Calculated properties

Compound & Space group & System & Theory & Remark & Result \\
\hline
a-InGaZnO (In:Ga:Zn = 1:3:6) & - & Zn atom (bonded to 4 O; 3.76 Å from the defect) at an O vacancy (charge 0; the missing O was bonded to 1 Ga and 3 Zn; nearest metals Zn at 1.5 Å, Ga at 2.2 Å, Zn at 2.4 Å, Zn at 2.6 Å and Ga at 3.1 Å) & LAK on r2SCAN geometries & such values missed their lab check; a learned potential made the glass; it may ionize in a larger cell & nuclear quadrupole coupling constant C_Q of ⁶⁷Zn 22.1 MHz \\
BP (F-43m) with Ge on 1.56% of the P sites (6.7×10²⁰ cm⁻³) & - & periodic array of neutral dopants, at the undoped r2SCAN lattice, no spin-orbit coupling & HSE06 on r2SCAN geometries & this method missed its lab check & computed change in the gap between the host-like VBM and CBM on doping -0.129 eV \\
pristine W(110) & - & surface W atom (bonded to 10 W, and to C of the adsorbate; level with the adsorbate-free surface's top heavy atom; one of 2 alike) beside the adsorbed product of the step AlMe2* → AlMe* + Me* (earlier: AlMe3 monomer dissociates at its bond to Me), adsorbed at an areal density of 0.88/nm² & RPBE ΔSCF on r2SCAN+rVV10 geometries & its lab check passed, but had no case like this; the product may have lower forms & BE(W 4f7/2) relative to the Fermi edge with single-line experimental calibration 31.19 eV; binding energy offset of the tungsten 4f7/2 photoemission peak from the substrate's own peak -0.20 eV \\
clean Si(100)-p(2×2) with buckled dimers & - & W atom (in Cl3W; bonded to 3 Cl, and to 4 Si of the surface) of reacted WCl5 (split into Cl3W (on Si) and 2 × Cl (on Si)), adsorbed at an areal density of 0.85/nm² & r2SCAN ΔSCF on r2SCAN+rVV10 geometries & not checked against measurements; other products may be lower; less sure, as electrons probably drifted into a level that the hole pulls down; about the mean of a spin-split line; less sure for a transition metal in a compound & W 4f7/2 core-level shift with respect to W bound to 6 F atoms in gaseous WF$_6$ -8.33 eV; final-state component ΔE$_{final}$ of the W 4f7/2 shift from W bonded to 6 F in WF$_6$ gas -3.77 eV \\
hydroxylated wurtzite ZnO(0001) (5.6 bridging OH/nm²) & - & C atom (in C4H10In; bonded to 3 H and C; one of 2 alike) of the adsorbed product of the step O-H* + InEt3 → O-InEt2* + C2H6, adsorbed at an areal density of 0.92/nm² & HSE06 ΔSCF on r2SCAN+rVV10 geometries & not checked against measurements; the slab has an unscreened polarization field; the product may have lower forms & core-level C 1s binding-energy shift (relative to C bonded to 3 H and C in gaseous InEt3) -2.04 eV \\
4H-SiC & P63mc & B on C's site next to Sc on Si's site, 4H polytype, charge -1, spin 1/2, on the hexagonal site of C and the quasi-cubic site of Si, about Cs symmetry, nucleus: Si with 3 C at 1.88 to 1.89 Å and 1 B at 1.90 Å, 1.9 Å from the atom with the most spin, mean of 2 alike & r2SCAN on HSE06 geometries & - & Voronoi spin population of the atom 0.007 electrons \\
amorphous ternary oxide containing gallium and zinc in a mole ratio of 1 to 2 & - & Zn atom (bonded to 4 O; 3.78 Å from the defect) at an O vacancy holding one H (charge -1; as H on metal; the missing O was bonded to 1 Ga and 2 Zn; nearest metals Zn at 1.5 Å, Ga at 1.6 Å, Zn at 1.9 Å, Ga at 3.2 Å and Zn at 3.2 Å) & r2SCAN meta-GGA & not checked against measurements; a learned potential made the glass; metals trap two of the electrons, and in HSE06 such forms are almost never as stable as charge +1; without the cell's charged background, about 0.2 eV higher per unit of positive charge; with the core hole its sign may differ & initial-state zinc 1s core-electron binding energy minus its mean value in the film without defects -0.46 eV; defect-induced initial-state shift in the Zn 1s binding energy of the same atom -0.05 eV \\
gas-phase conversion of ZrCl$_3$F to ZrCl$_2$F$_2$ via protonolysis by HF with release of HCl & - & - & ωB97M-V//ωB97X-D3(BJ) & this method missed its lab check on transition metals' reaction enthalpies & enthalpy change of the reaction at 298 K -25.8 kJ/mol; reaction Gibbs free energy (T = 100 °C, p = 1 bar) -28.5 kJ/mol; reaction Gibbs free energy (T = 200 °C, p = 1 bar) -29.4 kJ/mol; reaction Gibbs free energy (T = 300 °C, p = 1 bar) -30.2 kJ/mol; reaction Gibbs free energy (T = 400 °C, p = 1 bar) -31.1 kJ/mol \\
rhombohedral LAO & - & Sr$_{\mathrm{La}}$-N$_{\mathrm{O}}$ complex, C1-symmetric defect with net charge +2 & PBEsol at r2SCAN's lattice & - & average N–O bond length over 2 bonds to the defect N 1.479 Å \\
a-InGaZnO (In:Ga:Zn = 1:1:4) & - & Zn atom (bonded to 4 O; 3.61 Å from the defect) at interstitial H (charge +1; as a hydroxyl; nearest metals Zn at 2.4 Å, Zn at 2.4 Å, Zn at 2.4 Å, Zn at 2.6 Å and In at 2.7 Å) & LAK on r2SCAN geometries & such values missed their lab check; a learned potential made the glass; includes a lasting rearrangement of the glass & nuclear quadrupole coupling constant C_Q of ⁶⁷Zn 22.1 MHz \\
a-SiO$_2$ (4.1 OH/nm²) & - & reaction O-H* + O-Nb(NtBu)(NEt2)2* → (O)2Nb(NtBu)(NEt2)* + HNEt2 (later ligand exchange; following O-H* + Nb(NtBu)(NEt2)3 → O-Nb(NtBu)(NEt2)2* + HNEt2; the grafted Nb is bonded to one O of the surface), cell area 1.45 nm² & HSE06-D3(BJ)//r2SCAN+rVV10 & not checked against measurements; may be largely strain; one patch of a glass that a learned potential made & energy of reaction including desorption of the gaseous product 0.23 eV; reaction energy excluding product desorption -0.28 eV; energy cost of releasing the product molecule from the surface into the gas phase 0.51 eV \\
amorphous InGaZnO$_4$ & - & H atom (neighbours Ga at 1.59 Å (which has 3 O), Zn at 1.88 Å (3 O); nearest O at 2.64 and 2.76 Å) at an O vacancy with one H 3.5 Å away (charge 0; as H on metal; the missing O was bonded to 1 In, 1 Ga and 2 Zn; the metals nearest to the vacant site are Zn at 1.6 Å, Ga at 2.1 Å, Zn at 2.2 Å, Zn at 2.2 Å and Zn at 3.6 Å) & HSE06 on r2SCAN geometries & not checked against measurements; a learned potential made the glass; this form is never the stable one in HSE06 & isotropic part of the ¹H hyperfine tensor 3.8 MHz; ¹H hyperfine coupling tensor principal component (smallest in magnitude) 2.2 MHz; middle eigenvalue of the ¹H hyperfine matrix (ordered by magnitude) 2.6 MHz; ¹H HFCC (largest-magnitude principal component) 6.7 MHz \\
amorphous ternary oxide containing indium and gallium in a mole ratio of 1 to 2 & - & Ga atom (bonded to 4 O at 1.78 to 1.84 Å), sample 7, generated by quenching, no defect introduced & r2SCAN with semicore states & such values missed their lab check; a learned potential made the glass & gallium-71 quadrupolar coupling C_Q 10.5 MHz \\
Ge(110) surface with each topmost Ge atom bonded to one H atom & - & etch step (*Ge)(*GeH)2Ge• + COF2(g) → (*Ge)(*GeH)2GeF + COF(g) (the dangling bond taking F from COF2), cell area 1.36 nm² & r2SCAN+rVV10 & - & new Ge-F bond length in the product 1.78 Å \\
cyclo[C(CHCHO)CHCHCHCH] adsorbed on Rh(100) & - & - & detailed balance with unit sticking on r2SCAN+rVV10//rev-vdW-DF2 & the same calculation in rev-vdW-DF2 missed its lab check on binding energies & base-10 logarithm of the desorption rate constant in s⁻¹ at 200 °C -39.6; base-10 logarithm of the desorption rate constant in s⁻¹ at 300 °C -29.2; base-10 logarithm of the desorption rate constant in s⁻¹ at 400 °C -22.0 \\
Ru(tmm)(CO)3 adsorbed on Al-terminated RuAl(100) precovered with 1.9 tmm per nm² & - & 1.61 nm² cell, tmm: trimethylenemethane & rev-vdW-DF2 & - & Bader charge on the adsorbate (net) -2.58 e; change in work function due to adsorption 0.25 eV \\
the aqueous cleavage of the Ti-N bond of Ti(OH)3-NHTi(OH)3 (a cluster model of the oxidised surface of a nitride of Ti) by H3PO4 & - & 3 further explicit waters, etchant at 1 mol/L, a path on which the metal first binds the new group & ωB97M-V/C-PCM//B3LYP-D4 & this method missed its lab check; includes the metal's uptake of water; the metal may hold too few waters; forms with a further bridge, which can be much lower, were left out & reactant-complex free energy at 25 °C, referenced to the free reactants -44.7 kJ/mol; relative Gibbs energy of TS1 (Ti-O formation, 25 °C, separated reactants taken as zero) -47.6 kJ/mol; free energy at 25 °C of the intermediate with the bond unbroken and a new non-aqua ligand on the metal centre, relative to the isolated reactants -103.1 kJ/mol; Gibbs energy ΔG of the post-reactive complex relative to the reactants at infinite separation (25 °C) -132.3 kJ/mol \\
monoclinic gallium(III) oxide & - & Mg$_{\mathrm{Ga}}$-F$_{\mathrm{O}}$ complex, charge +1, spin 1/2, on the O site with 3 Ga at a mean 1.91 Å and the Ga site with 6 O at a mean 2.00 Å, about C1 symmetry, nucleus: Ga with 6 O at 1.93 to 2.11 Å, 2.11 Å from the atom with the most spin & DD-PBE0 on HSE06 geometries & the isotropic part lacks core polarization & isotropic hf interaction constant a of ⁶⁹Ga -38.0 MHz; ⁶⁹Ga anisotropic hyperfine parameter b (A∥ = a + 2b) -0.35 MHz \\
amorphous ternary oxide containing indium and zinc in a mole ratio of 2 to 1 & - & In atom (bonded to 5 O; 3.85 Å from the defect) at interstitial H (charge +1; as a hydroxyl; nearest metals In at 2.6 Å, In at 2.6 Å, In at 2.6 Å, In at 2.7 Å and Zn at 2.8 Å) & HSE06 on r2SCAN geometries & such values missed their lab check, which had only other elements; a learned potential made the glass; includes a lasting rearrangement of the glass & quadrupole coupling constant C_Q of ¹¹⁵In 198 MHz \\
amorphous Al2SiO5 & - & one Ne atom, at one cell's lowest site, centred 2.54 Å from the nearest atom of the undisturbed glass, closest contact Ne to O 2.61 Å & r2SCAN on r2SCAN+rVV10 geometries & not checked against measurements; a learned potential made the glass & solution energy (relative to the free gas, negative if bound) 0.15 eV \\
OsAl & #221 & point defect Ag$_{\mathrm{Os}}$, chemical potentials bounded by the elemental phases or spontaneous vacancy formation, competing compounds not considered & RPBE on r2SCAN geometries & not checked against measurements & defect formation energy of dissolved Ag, Os-rich chemical potentials, bulk Ag reference 0.56 eV; defect formation energy of dissolved Ag, Al-rich chemical potentials, bulk Ag reference -0.17 eV \\
wurtzite AlN & P63mc & B on Al's site next to Y on Al's site, charge +1, spin 1/2, about Cs symmetry, nucleus: N with 1 B at 1.46 Å, 2 Al at 1.91 to 1.92 Å and 1 Y at 2.22 Å, 3.31 Å from the atom with the most spin & r2SCAN on HSE06 geometries & - & quadrupolar coupling constant C$_Q$ for nitrogen-14 1.10 MHz; Voronoi spin population of the atom 0.022 electrons \\
the gas-phase dissociation LaCp2(SH) → LaCp2 + SH & - & - & ωB97M-V//ωB97X-D3(BJ) & not checked against measurements & bond strength (BDE, 0 K) 4.15 eV \\
Fe(NO)$_2$⁻ formation from gaseous Fe(CO)(NO)$_2$ by electron-induced dipolar dissociation with loss of CO⁺ & - & - & r2SCAN-D4//ωB97X-D3(BJ) & not checked against measurements & thermochemical reaction threshold ΔE(0 K) 13.88 eV \\